DFT results

Q: What does DFT-LDA give for the (100) surface plane of tetragonal NbVO5 (space group P4/nmm) (16.9 Å film)?
A: The ionization energy is 7.7 eV.

Task: estimate the HISS result for the (100) surface plane of orthorhombic CsNaPtAs2 (space group Cmcm) (10.2 Å film).
Answer: ionization energy 2.7 eV

Q: What does HSE06 hybrid DFT give for the (100) surface plane of tetragonal Cd4HgSe5 (space group I-4m2) (6.5 Å film)?
A: The ionization energy is 6.0 eV.

Q: What does HSE06 hybrid DFT give for the (100) surface of IrAsTe (space group Pmn21) (5.9 Å film)?
A: The ionization energy is 5.0 eV.

Task: estimate the BEEF-vdW result for the (100) surface plane of monoclinic TlAsSe3 (space group P2_1) (14.3 Å film).
Answer: ionization energy 4.9 eV

Task: estimate the mBEEF result for a 2D form of monoclinic InGaS2 (space group Cm) (1 layer) (remark: doubtful).
Answer: ionization energy 6.0 eV

Task: estimate the HISS+SOC result for a 2D form of Sb2STe2 (remark: doubtful).
Answer: ionization energy 5.9 eV

Task: estimate the HSE12s result for the (001) surface of BaCu2Se2 (space group Pnma) (16.0 Å film).
Answer: ionization energy 3.6 eV

Q: What does r2SCAN meta-GGA give for the (110) surface plane of cubic Cs2AgRhF6 (space group Fm-3m) (6.2 Å film)?
A: The ionization energy is 5.3 eV.

Q: What does DFT (PBEsol) give for the (10-10) surface of Ca2CdO3 (space group P-3m1) (5.9 Å film)?
A: The ionization energy is 4.8 eV.

Task: estimate the vdW-DF3-opt1 result for the (100) surface plane of orthorhombic CuBiS2 (space group Fdd2) (9.5 Å film).
Answer: ionization energy 4.7 eV

Q: What does TASK give for the (010) surface of K2PdS2 (space group Cmc21) (22.9 Å film)?
A: The ionization energy is 2.7 eV.

Q: What does r2SCAN meta-GGA give for the (100) surface of AgCuS (space group Pnma) (4.0 Å film)?
A: The ionization energy is 3.4 eV.

Q: What does optB88-vdW give for the (001) surface plane of orthorhombic CaO2 (space group Immm) (11.4 Å film)?
A: The ionization energy is 4.2 eV.

Task: estimate the MVS result for a 2D form of tetragonal TlCuS (space group P4/nmm) (2 layers).
Answer: ionization energy 3.5 eV

Q: What does vdW-DF3-opt1 give for the (11-20) surface plane of trigonal YAgS2 (space group P3m1) (10.0 Å film)?
A: The ionization energy is 5.3 eV.